Simulation summary

* dwornikite (NiSO4·H2O): HSE theoretical electronic band gap 5.4 eV
* ScZrS2 [P6_3/mmc, #194]: r²SCAN+rVV10 mean discharge potential against lithium with a lower cut-off of 0.05 V 0.24 V, Li storage capacity down to 0.05 V 535 mAh/g, volume change on Li uptake down to 0.05 V 95 %
* Al5Cr3O12 [P321, #150]: r²SCAN+U crystal density 4.49 g cm⁻³
* La2SiN2S2 [Pmmn, #59]: r²SCAN+rVV10 theoretical electronic band gap 1.2 eV